DFT results

We ran r²SCAN on Mn2Fe2Ni3 in Imm2 and found that its net moment is 2.14 μB per atom. We ran HSE on a neutral Ni antisite on the Ga site (4-fold site) in SrPtNiGa2 in P4/nmm (30-atom supercell, elemental reference states) (remark: doubtful: it includes the strain energy of another functional's geometry) and found that its defect formation energy is 1.50 eV. We ran r²SCAN on In3Al2As3Sb2 in Imm2 and found that its mean electron mass is 0.05 electron masses. We ran r²SCAN on a neutral Al vacancy defect (site 2 of 2) in Al4TiGeO10 in Amm2 (48-atom supercell, elemental reference states) and found that its defect formation energy is 13.09 eV. When a Cs-on-Ba substitution in BaZnGa in P63/mmc (1/8 substitution) is calculated with GGA-PBEsol, the substitution energy is 1.63 eV. When ilmenite-type ZnGeO3 in R-3 is calculated with LDA, the theoretical widest gap near the Fermi level is 2.511 eV and the theoretical gap between filled and empty levels is 2.511 eV. When the Mn3Fe4Co2Ni(110) surface in Pmmm (8.0 Å slab) is calculated with r²SCAN (remark: doubtful: it includes the strain energy of another functional's geometry), the surface energy is 1.96 J/m². We ran PBEsol+SOC on a Ge-on-P substitution in Mg2BiPO6 in Cmcm (1/4 substitution) and found that its net spin moment of the cell is 1 μB, its largest spin moment on one atom is 0.508 μB and its largest orbital moment on one atom, in size is 0.000 μB.